First-principles data

compound & space group & system & method & nearest-neighbor Mn-Te distance (charge state 0) [angstrom] & off-center distance of the Mn dopant, charge state 0 [angstrom] \\
\hline
Mg3CdTe4 & P-43m & Mn on Mg's site, an ordered alloy & DD-RSH-CAM & 2.81 & 0.00 \\